{"compound": "CaF₆Sn", "space_group": "R3̄, No. 148", "method": "r2SCAN with HSE06 band edges", "remark": "only lower bounds", "p type limit above valence band [eV]": 1.10, "n type limit below conduction band [eV]": 1.09}
{"compound": "Al₄CoFe₃", "space_group": "P4/mmm, No. 123", "system": "(104)-oriented surface, terminated by Al4CoFe3 over Al4CoFe3", "method": "r2SCAN", "outer atoms move out from slab middle (Al) [Å]": 0.12, "outer atoms move out from slab middle (Fe) [Å]": -0.08, "outer atoms move out from slab middle (Co) [Å]": 0.03}
{"compound": "BIBO", "space_group": "Pca2₁, No. 29", "system": "vacant boron site (Va_B), position 4a, x/a = 0.0, y/b = 0.82, z/c = 0.08", "method": "HSE06", "transition level above valence band (+3/+1) [eV]": 0.79, "transition level below conduction band (+3/+1) [eV]": 4.58, "transition level above valence band (+1/-1) [eV]": 1.39, "transition level below conduction band (+1/-1) [eV]": 3.98, "transition level above valence band (-1/-3) [eV]": 1.62, "transition level below conduction band (-1/-3) [eV]": 3.75}
{"compound": "InGaO3", "space_group": "R-3", "system": "(0001) surface, ending in Ga over 3 O, from the bulk band edges", "method": "HSE06", "electron affinity [eV]": 4.33}